Simulation summary

Ta3W5 (P4/mmm)
functional: WC
density of states within about 0.2 eV of the Fermi level: 0.448 states/eV per atom